First-principles data

AgSb2Te3 (space group Immm)
functional: r2SCAN+rVV10
Ag–Te nearest-neighbor distance: 3.01 Å
Sb–Te nearest-neighbor distance: 3.07 Å

KCrZrS4 (space group Pm)
functional: r²SCAN
Cr–S nearest-neighbor distance: 2.45 Å
Zr–S nearest-neighbor distance: 2.54 Å
K–S nearest-neighbor distance: 3.16 Å